monoclinic AsF$_{9}$Pb (space group C2/c, No. 15) was studied in optB86b-vdW, where its E$_{f}$ equals -2.00 eV atom⁻¹.

Within r²SCAN+rVV10, cubic LiNaPtSb (space group F-43m, No. 216) is found to have an E$_{f}$ of -0.51 eV atom⁻¹.

monoclinic AgBiI$_{4}$ (space group P2/m, No. 10) was studied in r²SCAN+rVV10, where its E$_{f}$ equals -0.41 eV atom⁻¹.

Within r²SCAN, rhombohedral F$_{6}$MgPd (space group R-3, No. 148) is found to have an E$_{f}$ of -2.36 eV atom⁻¹.

tetragonal CaGe$_{2}$Ni$_{2}$ (space group I4/mmm, No. 139) was studied in r²SCAN, where its E$_{f}$ equals -0.56 eV atom⁻¹.

YZrSb (space group P4/nmm) was studied in GGA-PBE, where its E$_{f}$ equals -0.84 eV atom⁻¹.

trigonal BPt$_{3}$Tc (space group P-3m1, No. 164) was studied in r²SCAN, where its E$_{f}$ equals -0.18 eV atom⁻¹.

Within r²SCAN+rVV10, hexagonal AuBaBi (space group P6$_{3}$/mmc, No. 194) is found to have an E$_{f}$ of -0.92 eV atom⁻¹.

Within r²SCAN+rVV10, EuCd2Sb2 (space group P-3m1) is found to have an E$_{f}$ of -0.62 eV atom⁻¹.

cubic GeTc$_{2}$W (space group Fm-3m, No. 225) was studied in r²SCAN+rVV10, where its E$_{f}$ equals -0.11 eV atom⁻¹.

Within r²SCAN, monoclinic CdHfO$_{4}$Rb$_{2}$ (space group P2/m, No. 10) is found to have an E$_{f}$ of -2.27 eV atom⁻¹.

Within r²SCAN+rVV10, monoclinic FO$_{3}$Tc (space group P2$_{1}$, No. 4) is found to have an E$_{f}$ of -1.57 eV atom⁻¹.

spinel MgSe$_{4}$Y$_{2}$ was studied in r²SCAN, where its E$_{f}$ equals -1.99 eV atom⁻¹.

Within r²SCAN+D4, orthorhombic Br$_{2}$Mo$_{3}$S$_{6}$ (space group Amm2, No. 38) is found to have an E$_{f}$ of -0.78 eV atom⁻¹.

BaRh2Ge2 (space group I4/mmm) was studied in r²SCAN, where its E$_{f}$ equals -0.82 eV atom⁻¹.

Within HSE, orthorhombic CaN$_{6}$ (space group Fddd, No. 70) is found to have an E$_{f}$ of -0.06 eV atom⁻¹. As measured, it has a formation enthalpy of 0.0217 eV/atom (298 K).